Calculated properties

According to HSE, monoclinic Al$_{2}$GaP$_{3}$ in No. 9 has an E$_{form}$ of -0.65 eV atom⁻¹.
At the MACE-MPA-0 (machine-learned potential) level, CuIrS2 in P2/m shows a volume per atom of 17.1 Å3/atom.
At the r²SCAN level, monoclinic Pt$_{4}$Rh$_{3}$Ru$_{2}$ in No. 12 shows a DOS near E$_{F}$ (about ±0.2 eV) of 1.205 states/eV per atom.
According to OFR2, tetragonal Sn$_{2}$Fe$_{2}$OsRuZr$_{2}$ in No. 111 has a DOS near E$_{F}$ (about ±0.4 eV) of 0.319 states/eV per atom.
According to r²SCAN+D3(BJ), a sheet of Ag2RuBr6 in R-3 (1 layer) has a vacuum work function of 6.20 eV.
According to r²SCAN+SOC, Pd$_{\mathrm{Au}}$ in monoclinic Al$_{2}$AuZr$_{2}$ in No. 12 (doped with 16.7% palladium) has a DOS near E$_{F}$ (about ±0.4 eV) of 0.587 states/eV per atom.
According to HSE, the (10-10) surface of CrRh5 in P-62m (12.0 Å film) has a theoretical electronic band gap of 0.00 eV.
At the GGA-PBEsol level, a pyrite-type GeN$_{2}$(110) slab (6.6-Å-thick slab) (remark: doubtful) shows a vacuum work function of 4.95 eV.
According to HISS, Zr3Ag5 in P4/mmm has a DOS near E$_{F}$ (about ±0.2 eV) of 0.446 states/eV per atom.
According to vdW-DF2, Br$_{\mathrm{Te}}$ (2-fold site) in monoclinic Al$_{5}$Sb$_{3}$Te$_{3}$ in No. 6 (1 out of 9) (remark: doubtful: it includes the strain energy of another functional's geometry) has an energy of substitution of -0.36 eV.
According to r²SCAN+rVV10, a tetragonal Al$_{2}$NiIr$_{2}$Ru$_{3}$(110) slab in No. 123 (5.8-Å-thick slab) has a surface energy per unit area of 3.08 J m-2.
According to MACE-MPA-0 (machine-learned potential), a neutral N vacancy in Ti3GeN in Cmcm (30-atom cell, from the pure elements) has a defect formation energy of 4.17 eV.
According to MACE-MPA-0 (machine-learned potential), V$_{\mathrm{Ge}}$[0] in tetragonal Al$_{2}$AuBaGe in No. 107 (25 atoms per supercell, pure elements as reference) has a defect formation energy of 1.90 eV.
At the LDA level, a tetragonal CuZrSiP(100) slab in No. 129 (3.6-Å-thick slab) shows a vacuum work function of 4.83 eV.
According to HISS, Ca2MgSe3 in Immm has a theoretical minimum direct band gap of 3.908 eV.
According to GGA-PBEsol, orthorhombic ZnCu$_{6}$Au$_{5}$ in No. 71 has a minimum optical phonon frequency ω$_{min}$ at the Γ point (imaginary modes negative) of 65.21 1/cm.